Computed values

When the GaAs/Al0.375Ga0.625P0.6875Sb0.3125 interface, pseudomorphic on GaAs(001) is calculated with HSE06 + spin-orbit coupling, the electron barrier from the first layer into the second is 0.259 eV, the hole barrier from the first layer into the second is -0.030 eV, the calculated first layer's gap is 1.304 eV and the calculated second layer's gap is 1.533 eV.
We ran r2SCAN+rVV10 on an Ir(111) coating on rhombohedral perovskite-type LaAlO3(10−14) (remark: this method failed a lab check: a work of adhesion's change between two substrates) and found that its work of separation is 1.36 J/m², its work of adhesion (at most twice the metal's surface energy) is 1.36 J/m² and its contact angle is 122 degrees.
When a film of P63/mmc WS2(0001) on Cmce KO(111) is calculated with r2SCAN+rVV10 with HSE06 band edges, the valence offset (film less substrate) is -0.20 eV and the conduction offset (film less substrate) is -2.93 eV.
We ran r2SCAN+rVV10 on Fm-3m NiSi2(111) on Pnma Ca2SiO4(100) and found that its shortest distance across is 1.76 Å and its interface dipole is 3.34 eV.
We ran r2SCAN+rVV10 with HSE06 band edges on a film of Pmc21 AlInN2(100) [wurtzite (11-20)] on P31c Si3N4(10-10) and found that its valence offset (film less substrate) is 0.74 eV and its conduction offset (film less substrate) is -2.88 eV.
When Pm-3m YPt3(100) on Fm-3m TiC(100) is calculated with r2SCAN+rVV10, the work of separation is 3.20 J/m², the shortest distance across is 2.03 Å and the contact potential is 0.60 eV.
We ran r2SCAN+rVV10 with HSE06 band edges on P63/mmc Sr(0001) deposited on P42/m La2Pd2O5(110) (remark: this method failed a lab check: a barrier's change between two metals on one substrate) and found that its electron barrier is 1.29 eV and its hole barrier is 1.57 eV.
When amorphous Ti0.9B0.1O1.95 in contact with GaN is calculated with dielectric-dependent PBE0 (remark: a learned potential made the glass), the calculated insulator gap is 4.667 eV.
We ran r2SCAN+rVV10 on Pnma Cr3C(010) on F-43m SiC(110) (remark: this method failed a lab check: work of separation) and found that its work of separation is 5.27 J/m².
When a RuAl(110) coating on fluorite-type ThO2(111) is calculated with r2SCAN+rVV10 with HSE06 band edges, the electron barrier is 2.25 eV.
When Yb deposited on β-Ga2O3(001) is calculated with r2SCAN with HSE06 band edges (remark: this method failed its lab check), the electron barrier is -0.09 eV and the hole barrier is 4.27 eV.
When crystalline Ti3Al on amorphous HfO2 with 4.5 O/nm² between them is calculated with r2SCAN meta-GGA (remark: a learned potential made the glass; this method failed its lab check), the effective work function is 3.693 eV.
When P63/mmc Ru(10-10) on I-42d ZnCN2(100) is calculated with r2SCAN+rVV10, the shortest distance across is 1.97 Å and the interface dipole is 0.45 eV.
We ran r2SCAN+rVV10 on Fm-3m SrF2(111) on Fm-3m Ni(111) (remark: this method missed its lab check) and found that its electronic permittivity of the film along the normal is 2.18.
We ran r2SCAN meta-GGA on crystalline Mg/amorphous ZrO2 (remark: a learned potential made the glass; this method failed its lab check) and found that its effective work function is 3.400 eV.
We ran r2SCAN+rVV10 on Mo(110) on TiO2-ended BaTiO3(001) (cubic perovskite structure) and found that its spacing is 1.84 Å.
We ran r2SCAN meta-GGA on crystalline Ti3TaN4/amorphous Al2O3, with 7 interfacial O atoms per nm² (remark: a learned potential made the glass) and found that its work function of the parted electrode is 6.016 eV.
We ran r2SCAN+rVV10 with HSE06 band edges on a film of I4/mcm RbN3(112) on I4/mmm Sm2O2Te(103) (remark: 4f levels left out) and found that its valence offset (film less substrate) is -2.88 eV and its conduction offset (film less substrate) is 0.66 eV.
When Ia-3 Lu2O3(110) on Im-3m Ta(110) is calculated with r2SCAN+rVV10 (remark: an idealized interface; this method failed its lab check), the inverse interface capacitance with frozen ions is -1.4 m²/F and the added equivalent oxide thickness with frozen ions is -0.5 Å.
We ran r2SCAN meta-GGA on YCu5 deposited on Si(001) and found that its interface energy is 0.40 J/m².
When AuCu3 on AlGaN2(000-1) is calculated with r2SCAN with HSE06 band edges (remark: this method failed its lab check), the electron barrier is 2.76 eV and the hole barrier is 1.42 eV.
When P4/nmm LaSF(001) on C2/c V2Se9(110) is calculated with r2SCAN+rVV10 with HSE06 band edges, the valence offset (film less substrate) is -0.93 eV and the conduction offset (film less substrate) is -0.11 eV.
When Pt2Si deposited on Si(001), with Cl segregated at the interface is calculated with r2SCAN meta-GGA, the interface energy is 0.49 J/m².
When V deposited on AlN(000-1) is calculated with r2SCAN with HSE06 band edges (remark: this method failed its lab check), the electron barrier is 1.66 eV and the hole barrier is 3.95 eV.